DFT results

formula, space group, method, result
cubic perovskite barium lead oxide, -, PBEsol, average DOS within approximately ±0.2 eV of the Fermi level 0.134 states/eV per atom
NiAg, #166, PBE, average DOS within approximately ±0.2 eV of the Fermi level 1.068 states/eV per atom; Fermi-surface average of vF 3.112 10⁵ m/s; maximum site-projected spin moment 0.406 μB
PbTiS3, #221, PW91, average DOS within approximately ±0.2 eV of the Fermi level 0.303 states/eV per atom
ZrMoTe8, #89, LDA, average DOS within approximately ±0.2 eV of the Fermi level 0.321 states/eV per atom